Simulation summary

Task: estimate the MS2 result for ScWV₄ [F4̄3m] (remark: doubtful: the average over energy may be far from the value at the Fermi level itself, and can even change the other way).
Answer: average DOS within approximately ±0.2 eV of the Fermi level 1.921 states/eV per atom

Q: What does r²SCAN give for V₄WOs [Cmmm]?
A: The average DOS within approximately ±0.2 eV of the Fermi level is 0.476 states/eV per atom.